MS-PBEl run on NbPt3 (Pmmn), +1% biaxial strain in the (001) plane, other dimensions held finished: density of states within about 0.2 eV of the Fermi energy = 0.610 states/eV per atom
vdW-DF3-opt1 run on TaNiGa intermetallic (#63) finished: density of states within about 0.2 eV of the Fermi energy = 0.436 states/eV per atom, total energy with respect to the F4̄3m structure = 63.18 meV per atom
HSE06 run on Au₂CdGeTe₄ (#38) finished: density of states within about 0.2 eV of the Fermi energy = 0.279 states/eV per atom
PBEsol run on TaVCN (R-3m) finished: density of states within about 0.2 eV of the Fermi energy = 0.404 states/eV per atom
HSEsol run on MnP-type WP (#62) finished: density of states within about 0.2 eV of the Fermi energy = 0.288 states/eV per atom
WC run on sodium lanthanum tantalum oxide NaLaTa₂O₆ (#225) finished: density of states within about 0.2 eV of the Fermi energy = 0.281 states/eV per atom
HSE06 run on Ge2Si5C (P3m1), at 3 GPa finished: density of states within about 0.2 eV of the Fermi energy = 0.042 states/eV per atom
LDA (VWN) run on IrZn₇ intermetallic (#225) finished: density of states within about 0.2 eV of the Fermi energy = 0.424 states/eV per atom
PBEsol run on FeCu₈ intermetallic (#139) finished: density of states within about 0.2 eV of the Fermi energy = 0.663 states/eV per atom, spin polarization ratio near the Fermi energy = -56.92 %, largest single-site spin moment (m_max) = 2.610 μB
MS2 run on calcium iridium arsenide Ca₂Ir₃As₄ (#99), under uniaxial strain of -0.75% in the [001] direction (remark: doubtful) finished: density of states within about 0.2 eV of the Fermi energy = 0.384 states/eV per atom
LDA run on CrCu₇ intermetallic (#225) finished: density of states within about 0.2 eV of the Fermi energy = 0.412 states/eV per atom, spin polarization ratio near the Fermi energy = -19.73 %, largest single-site spin moment (m_max) = 2.987 μB
PBEsol run on A15 Nb3Sn (Pm-3n), -3% biaxial strain in the (110) plane (remark: doubtful: the cells may differ in a second way, such as a distortion that only some of them made, so their differences needn't come from the stated change) finished: density of states within about 0.2 eV of the Fermi energy = 1.184 states/eV per atom
optB88-vdW run on NbZr₂Te₃SSe₂ (#8) finished: density of states within about 0.2 eV of the Fermi energy = 0.481 states/eV per atom
PBEsol run on hafnium sulfide Hf₂S (#194) (remark: doubtful) finished: density of states within about 0.2 eV of the Fermi energy = 0.451 states/eV per atom
TPSS run on niobium molybdenum chromium nitride NbMoCr₂N₂ (#99) finished: density of states within about 0.2 eV of the Fermi energy = 0.394 states/eV per atom
HSE06 run on alpha′-Ag3In (Pm-3m) finished: density of states within about 0.2 eV of the Fermi energy = 0.253 states/eV per atom, average band velocity magnitude at E_F = 14.53 10⁵ m/s